First-principles data

Task: estimate the WC result for CoMoPt₂ (Pmm2) (UUDD spin arrangement).
Answer: density of states within about 0.4 eV of the Fermi level 1.027 states/eV per atom, largest spin moment on one atom 1.670 μB and energy relative to the parallel start 19.61 meV per Co atom